HSE06 gives a Ge dangling bond (backed by two Ge and one O) near the interface of GeO2 on Ge(001) (0.9 Å into the Ge from interface 1, total charge -1, reaction: Ge-H + H in a bond of the channel → bare Ge + H2) (remark: one path at one site in one model; the bonds that change differ from those named; not checked against measurements) an energy of the initial state relative to the neutral dangling bond alone, H2 in the gas and an electron at the conduction edge of Ge of 0.34 eV, an energy of the transition state relative to the neutral dangling bond alone, H2 in the gas and an electron at the conduction edge of Ge of 1.18 eV and an energy of the final state relative to the neutral dangling bond alone, H2 in the gas and an electron at the conduction edge of Ge of 0.02 eV.
transition-state theory on r2SCAN+rVV10 predicts that the reaction Si-O + NH3 → Si-NH2 + H-O of one molecule with one Si-O bond in fluorine-doped silicate glass (SiOF) with 7 at% F (Si36F8O68 supercell) (for one representative 1.62 Å Si–O bond, attacked Si coordinated by 4 O, leaving O by 2 Si, Si–O–Si angle 150°) (remark: not checked against measurements; the glass is a bond-switching model; may be several orders of magnitude too high; no tunnelling or back reaction) has a log10 rate coefficient (s⁻¹, molecule already at the bond, 25 °C) of -20.2 and a common logarithm of the rate per bond in s⁻¹ at sorption equilibrium with 1 bar of gas at 25 °C of -21.2.
r2SCAN+rVV10 predicts that a 5-atom Re cluster on graphene (unreacted with the surface) (remark: this method missed its lab check) has an energy of the heaped or upright form less the flat-lying form of -2.20 eV.
r2SCAN+rVV10 with its own Born charges and ε∞ predicts that a TiO2/ZrO2 superlattice (anatase structure, (100) orientation) (1 and 1 cation planes in turn, stress-free, space group P21/m, the ideal anatase cell's axes, single domain at 0 K and fixed strain) (remark: this method missed its lab check) has a static εr (E ∥ a) of 21.5, an εb(0) of 36.8 and a static permittivity εc of 17.9.
rev-vdW-DF2//r2SCAN+rVV10 gives the reaction Al* + F* + Ga(NMe2)3(g) → Al(NMe2)* + GaF(NMe2)2(g) at a top Al atom (originally bonded to 5 F) on amorphous AlF3 (a-AlF3) (cell area 1.39 nm²) (remark: not checked against measurements; one site of one small amorphous model) a reaction energy of the ligand's uptake of 0.22 eV.
optB88-vdW//rev-vdW-DF2 predicts that cyclo[CH2CH2CH2CH2CH2] adsorbed on Si-terminated ZrSi2(021) (axes c < a < b) (remark: the same calculation in rev-vdW-DF2 missed its lab check) has an energy of adsorption (negative = exothermic) of -0.50 eV and a reaction energy of formation from gaseous CH4 and gaseous H2 of 2.98 eV.
r2SCAN+rVV10//rev-vdW-DF2 predicts that Ir(211) with adsorbed BH3 (remark: the same calculation in rev-vdW-DF2 missed its lab check; some starts fell apart, so it may be short-lived) has an energy of adsorption (negative = exothermic) of -2.79 eV.
r2SCAN-D4//ωB97X-D3(BJ) predicts that the gas-phase dissociative electron attachment e⁻ + IrCp(CO)(CNMe) → IrCp(CO) + CNMe⁻ (as loosely held pieces) (CNMe: methyl isocyanide) (remark: not checked against measurements; a ground state's spin is unsure) has a 0 K thermochemical threshold energy of 3.18 eV.
BEEF-vdW + harmonic transition-state theory on rescaled rev-vdW-DF2 geometries and vibrations gives C diffusing outward at the Si-terminated (111) surface of TiSi2 in the C54 structure (axes a < b < c, 1.5 C atoms/nm², from its most stable site up to 2.15 Å deep to that on the surface) (remark: not checked against measurements; the clean surface is partly reconstructed; a host atom moved far off its site) a log₁₀[k(200 °C)/s⁻¹] of 6.5, a log₁₀[k(300 °C)/s⁻¹] of 7.7 and a log₁₀[k(400 °C)/s⁻¹] of 8.5.
r2SCAN + Boltzmann transport with electron-phonon scattering gives ZrGa2 (Cmmm) (axes a < c < b) (remark: this method missed its lab check on Hall coefficients for a constant mean free path) an ordinary Hall effect (OHE) coefficient in a weak a-axis magnetic field at 295 K (negative for electrons) of -2.35 ×10⁻¹⁰ m³/C, an ordinary RH at 295 K (H ∥ b, low-field limit, negative if electron-like) of 3.95 ×10⁻¹⁰ m³/C, an ordinary part of the weak-field Hall coefficient at 295 K for H//c (RH < 0 if electron-like) of 3.01 ×10⁻¹⁰ m³/C, a directionally averaged low-field Hall coefficient R0 at T = 295 K of 1.54 ×10⁻¹⁰ m³/C and a lattice-scattering-limited Hall mobility at 295 K based on averages over directions of 7.5 cm2/V·s.
r2SCAN + Boltzmann transport with a constant mean free path predicts that SrIn4 (C2/m) (crystal structure from r²SCAN, cell edges b, c, a in order of increasing length) (remark: not checked against measurements) has an orbital contribution to the transverse MR ratio (3-axis avg., B·λ = 100 T·nm) of 4.5 %, an orbital contribution to the transverse MR ratio (3-axis avg., B·λ = 1000 T·nm) of 97 %, a longitudinal orbital MR ratio [ρ(B) − ρ(0)]/ρ(0) at Bℓ = 100 T nm, three-axis mean of 2.2 % and a longitudinal orbital MR ratio [ρ(B) − ρ(0)]/ρ(0) at Bℓ = 1000 T nm, three-axis mean of 38 %.
harmonic transition-state theory on RPBE//rev-vdW-DF2 predicts that *Mo(OH) → *MoO + *H over Mo(111) has a log10 of the forward rate constant in s⁻¹ at 200 °C of 3.7, a log10 of the forward rate constant in s⁻¹ at 300 °C of 5.3, a log10 of the forward rate constant in s⁻¹ at 400 °C of 6.5 and a log10 of the reverse reaction rate per site in s⁻¹ at unit coverages and 300 °C of 0.0.
transition-state theory on r2SCAN+rVV10 (no better than guessing on published processes) predicts that the initial uptake of GaCl3 with no inhibitor on clean Mo(110) surface versus an a-Al2O3 surface with 7.2 OH groups per nm² (precursor partial pressure 10 Pa) (remark: this method missed its lab check on sticking probabilities; first steps on ideal surfaces, not a film's selectivity; one patch of a glass that a learned potential made; the slab has a lower form; this approach missed its lab check on selectivity; uptake on Al2O3 may be too high; uptake on Mo(110) may be too high) has a log10(R_Mo(110)/R_Al2O3) for uptake at 150 °C of 0.0, a log10(R_Mo(110)/R_Al2O3) for uptake at 250 °C of 0.0 and a log10(R_Mo(110)/R_Al2O3) for uptake at 350 °C of 0.0.
r2SCAN+rVV10 gives a surface Al atom (bonded to 6 Ru and 3 Al, and to Cl of the adsorbate; level with the adsorbate-free surface's top heavy atom; one of 3 alike) beside reacted SiMeCl3 (split into CH3Si (on Al and Ru) and 3 × Cl (on Al and Ru)) on clean RuAl(110) (surface coverage 1.00 nm⁻²) (remark: other products may be lower) a distance from Al to its nearest bonded Ru neighbour of 2.51 Å, a length of the longest aluminum–ruthenium bond of 2.68 Å, a smallest bonded Al–Al distance of 2.90 Å, a largest bonded Al–Al distance of 2.98 Å and a distance from surface Al to the bonded Cl atom of the adsorbate of 2.42 Å.
rev-vdW-DF2 predicts that Cl_S point defect in suspended monolayer 2H-MoS2 (remark: a lower bound, as the guest's own compounds aren't counted; not checked against measurements) has a neutral defect formation energy (Mo-rich, Cl from Cl2 gas) of -0.20 eV and a neutral defect formation energy (S-rich, Cl from Cl2 gas) of 1.14 eV.
CCSD(T)//ωB97X-D3(BJ) gives the gas-phase dissociation Ta(NH2)4 → Ta(NH2)3 + NH2 (remark: not checked against measurements) a dissociation energy at 0 K of 3.85 eV.
transition-state theory on ωB97M-V//r2SCAN+rVV10 predicts that the reaction [C5H8O2]H* + RuO4 → [C5H8O2]ORuO2(OH)* at a full inhibitor layer of pivalic acid (bound by tBuCOOH + OH* → C5H9O2* + H2O; 0.7 per nm²) on methylated amorphous SiO2 (a model of SiOCH), with 2.8 Si-CH3 and 1.4 OH per nm² (1.45 nm² cell, gas at 10 Pa) (remark: not checked against measurements; its electronic state is in doubt; one patch of a glass that a learned potential made; the slab may have a lower form; with estimated vibrations) has a log10(net TOF / s⁻¹) at 150 °C, without competing reactions of -6.5, a log10(net TOF / s⁻¹) at 250 °C, without competing reactions of -5.2 and a log10(net TOF / s⁻¹) at 350 °C, without competing reactions of -4.3.
LAK on r2SCAN geometries predicts that a Ga atom (bonded to 4 O; to 5 O without the defect; 3.23 Å from the defect) at an O vacancy holding two H (charge 0; as two H on metals; the missing O was bonded to 1 In, 1 Ga and 2 Zn; nearest metals Zn at 2.0 Å, Zn at 2.0 Å, Ga at 2.5 Å, In at 2.8 Å and Zn at 3.1 Å) in amorphous In-Ga-Zn oxide (In:Ga:Zn = 2:1:2) (remark: such values missed their lab check; a learned potential made the glass; includes a lasting rearrangement of the glass) has a C_Q (e²qQ/h) of ⁷¹Ga of 21.9 MHz.
DD-PBE0 on HSE06 geometries gives a substitutional La impurity at the Hf site (La_Hf) in m-hafnium oxide (charge +1, spin 1, about C1 symmetry, nucleus: O with 2 Hf at 2.04 to 2.22 Å, 1 O at 2.29 Å and 1 La at 2.34 Å, with the most spin, mean of 2 alike) (remark: a lower, rearranged state exists) a ¹⁷O hyperfine coupling (Axx + Ayy + Azz)/3 of -28.4 MHz, an axial component of the ¹⁷O hyperfine tensor, (A∥ − A_iso)/2 of -40.0 MHz, a quadrupolar coupling constant χ of oxygen-17 of -8.45 MHz and a net unpaired spin inside the atomic Voronoi polyhedron of 0.496 electrons.
ωB97M-V/SMD//B3LYP-D4 predicts that the aqueous cleavage of the Si-N bond of Si(CH3)2(NH2)-NHSiH3 (a cluster model of SiCN) by water (3 further explicit waters, in pure water, direct path with no adduct) (remark: this method missed its lab check; a lower path may exist; ωB97M-V's Si-N barriers are far below those from measured etch rates) has an overall free-energy barrier ΔG‡ (25 °C, largest climb from the reactants or any earlier minimum) of 117.2 kJ mol⁻¹ and a log10 of the pseudo-first-order Eyring rate constant per bond in s⁻¹ at 25 °C in pure water of -7.7.
harmonic transition-state theory on r2SCAN+rVV10//rev-vdW-DF2 predicts that *AlF3 → *AlF2 + *F over Rh(111) (remark: the same calculation in rev-vdW-DF2 missed its lab check on barriers; the slab's lower magnetic state isn't used) has a log10 of the forward rate constant in s⁻¹ at 200 °C of 0.6, a log10 of the forward rate constant in s⁻¹ at 300 °C of 2.8, a log10 of the forward rate constant in s⁻¹ at 400 °C of 4.4, a log10 of the reverse reaction rate per site in s⁻¹ at unit coverages and 300 °C of 11.5 and a log10 of the reactive sticking coefficient at 300 °C of 0.0.
r2SCAN+rVV10//rev-vdW-DF2 predicts that the reaction Co(tmeda)Cl2* → Co(CH3N(CH2)CH2CH2N(CH3)CH3)Cl2* + H* on Si-terminated CoSi2(111) (tmeda: tetramethylethylenediamine) (remark: this method puts whole depositions too far uphill) has a surface reaction energy ΔE, each adsorbate in its own cell of 0.05 eV.
ωB97M-V//ωB97X-D3(BJ) predicts that the gas-phase reaction C6H5NH2 + Si(OCH3)(OSiH3)3 → CH3OH + Si(OSiH3)3(NHC6H5) (second reactant: a molecular model of a methoxy group; surface modeled: silica) (remark: not checked against measurements) has a reaction enthalpy ΔHr (298 K) of 39.7 kJ mol⁻¹, a ΔrG(100 °C, 1 bar) of 51.6 kJ mol⁻¹, a ΔrG(200 °C, 1 bar) of 54.5 kJ mol⁻¹, a ΔrG(300 °C, 1 bar) of 57.5 kJ mol⁻¹ and a ΔrG(400 °C, 1 bar) of 60.4 kJ mol⁻¹.
ωB97M-V//ωB97X-D3(BJ) predicts that dissociative ionization of gas-phase RuBr3 by electron impact to give RuBr2⁺ + Br + 2e⁻ (remark: not checked against measurements; a ground state's spin is unsure) has a 0 K thermochemical threshold energy of 11.18 eV.
transition-state theory on r2SCAN+rVV10 predicts that the reaction C4H10N* + H2 → BuNH2 + H* at a full inhibitor layer of butylamine (bound by BuNH2 → C4H10N* + ½ H2; 6.1 per nm²) on clean Cu(111) (A = 1.48 nm², P = 10 Pa) (remark: this method missed its lab check on layers' densities and losses; a higher saddle may lie on the way; an unconfirmed saddle; the saddle may be that of another motion; with estimated vibrations) has a log10(net TOF / s⁻¹) at 150 °C, without competing reactions of -6.0, a log10(net TOF / s⁻¹) at 250 °C, without competing reactions of -4.1, a log10(net TOF / s⁻¹) at 350 °C, without competing reactions of -2.8 and a log10(net TOF / s⁻¹) at 450 °C, without competing reactions of -1.9.
scalar-relativistic MP2 gives the V + Y system (two neutral atoms in free space) (lowest-energy state found, with respect to the isolated atoms) (remark: not checked against measurements; less sure, as one determinant describes the pair poorly; far from CCSD(T), as second order isn't enough) an interaction potential at an internuclear distance of 1.8 Å of -0.787 eV.
r2SCAN ΔSCF on r2SCAN+rVV10 geometries gives a C atom (bonded to 3 H and Al) of intact adsorbed AlHMe2 on clean Si(100)-p(2×2) surface with asymmetric dimers (surface coverage 0.85 nm⁻²) (remark: not checked against measurements; at best metastable, as a reacted form is lower) a core-level C 1s binding-energy shift (relative to C bonded to 3 H and Al in gaseous AlHMe2) of -0.56 eV, an initial-state part of the C 1s shift (relative to C bonded to 3 H and Al in gaseous AlHMe2) of 1.55 eV and a final-state (screening) part of the C 1s shift (relative to C bonded to 3 H and Al in gaseous AlHMe2) of -2.11 eV.
rev-vdW-DF2 gives Co(Me-amd)2 adsorbed on Co(0001) (Me-amd: N,N'-dimethylacetamidinate) a nearest-neighbor distance from adsorbate Co to surface Co of 2.31 Å, a d(N_ads–Co_surf), shortest of 1.96 Å, a d(C_ads–Co_surf), shortest of 2.09 Å, a longest Co–N bond in the adsorbed species of 1.96 Å, a longest C–N bond in the adsorbed species of 1.47 Å and a length of the C–C bond in the adsorbed state of 1.50 Å.
LAK on r2SCAN geometries predicts that a Zn atom (neighbours O at 1.88, 1.99, 2.10, 2.12 and 2.39 Å; H at 1.77 Å; nearest metal Ga at 2.70 Å; 1.77 Å from the defect) at an O vacancy holding two H (charge +1; as two H on metals; the missing O was bonded to 3 Ga and 1 Zn; nearest metals Ga at 1.8 Å, Ga at 2.0 Å, Ga at 2.4 Å, Zn at 2.5 Å and Ga at 3.5 Å) in amorphous phase of In-Ga-Zn-O with 1:4:1 cation stoichiometry (remark: a learned potential made the glass; the structure isn't a minimum in HSE06; the isotropic part lacks core polarization; this form is never the stable one in HSE06) has a zinc-67 isotropic hyperfine constant of -42.7 MHz, a ⁶⁷Zn hyperfine tensor eigenvalue closest to zero of -20.6 MHz, a ⁶⁷Zn HFC tensor principal value of intermediate magnitude of -42.3 MHz and a principal value of A(⁶⁷Zn) with the largest magnitude of -65.3 MHz.
RPBE ΔSCF on r2SCAN+rVV10 geometries predicts that a C atom (in C8H10O2Ru; bonded to 3 H and C; 3.3 Å above the adsorbate-free surface's top heavy atom) of the adsorbed product of the step Ru(dmbd)(CO)3 → Ru(dmbd)(CO)2* + CO* (dmbd = 2,3-dimethylbutadiene) on clean TiN(100) (surface coverage 0.86 nm⁻²) (remark: not checked against measurements; the product may have lower forms) has a core-level C 1s binding-energy shift (relative to C bonded to 3 H and C in gaseous Ru(dmbd)(CO)3, after adding the adsorbate-free surface's work function) of -2.87 eV.
PBE0-D3(BJ)//ωB97X-D3(BJ) predicts that gaseous SeH(SiMe3) (name: hydrido(trimethylsilyl)selenium) (remark: not checked against measurements; the ion is at best metastable) has an adiabatic EA with the anion optimized to a complex of weakly interacting fragments of -0.50 eV and a vertical electron detachment energy of the weakly bound anionic fragment complex of 1.68 eV.
ωB97M-V//ωB97X-D3(BJ) gives the gas-phase dissociative ionization e⁻ + ZnEt(vinyl) → ZnEt + C2H3⁺ + 2 e⁻ (remark: not checked against measurements) a 0 K thermochemical threshold energy of 11.87 eV.